DFT results

formula, case, theory, remark, "log10 of the rate of crossing the barrier in s⁻¹ (from the gas at 1 Torr, per free site, 25 °C)", "log10 of the rate of crossing the barrier in s⁻¹ (from the gas at 1 Torr, per free site, 250 °C)", "log10 of the rate of crossing the barrier in s⁻¹ (from the gas at 1 Torr, per free site, 600 °C)", "log10 of the rate constant of crossing the barrier in s⁻¹ (from the adsorbed state, 25 °C)", "log10 of the rate constant of crossing the barrier in s⁻¹ (from the adsorbed state, 250 °C)"
"Si(111), with one F on each top Si atom", "etch step (*Si)3Si• + CHF3(g) → (*Si)3SiF + CHF2(g) (the dangling bond taking F from CHF3), 1.15 nm² cell", transition-state theory on HSE06-D3(BJ)//r2SCAN+rVV10 with a ωB97M-V cluster correction, r2SCAN+rVV10 missed its lab check on barriers; semilocal DFT tends to lower or remove radicals' barriers, -15.9, -7.8, -3.2, -7.9, 1.1
a-SiO2 with 4.1 OH/nm², "etch step (*O)SiF3 + HF(g) → *OH + SiF4(g) (HF breaking the last Si-O back bond, with a neighbouring group of the surface as the proton's relay; once the site has reacted with 2 HF), initial Si site coordination: 3 F at 1.56/1.57/1.57 Å + 1 O at 1.60 Å, A_cell = 1.45 nm²", transition-state theory on RPBE//r2SCAN+rVV10, "r2SCAN+rVV10 missed its lab check on barriers; a lower path may exist; one patch of a glass that a learned potential made; one site of one small amorphous model; the surface is metastable, as it has a lower form", -11.1, -5.8, -2.9, -4.2, 2.4